First-principles data

PBEsol predicts that Ag_6 on clean Ta-terminated θ-TaN(0001) (lowest-energy flat-lying configuration) has a shortest Ag-Ag distance within the cluster of 2.90 Å, a shortest distance to a surface Ta atom of 2.76 Å, a net Bader charge on the cluster of -2.16 e, a net Hirshfeld spin moment on the cluster of 0.0 μB and an adhesion energy against the free cluster frozen in this shape (positive if bound) of 11.86 eV.